Task: estimate the r2SCAN+rVV10 result for the removal of one surface atom as SiF4(g) on α-quartz SiO2(10-10) with 7.6 vicinal silanols per nm², after adsorbing 4.6 HF per nm² (1.31 nm² slab cell) (remark: not checked against measurements; an upper bound).
Answer: ΔE_rem (minimum over sites found, any ligands supplied by the surface) 2.93 eV

Q: What does DD-r2SCAN give for Ni replacing Ga in gallium monophosphide (GaP) (net spin moment: 3 μB for charge 0, 2 μB for charge -1) (remark: such barriers missed their lab check, and real ones can be far lower)?
A: The Marcus barrier height for hole trapping at the defect with charge -1 is 0.15 eV.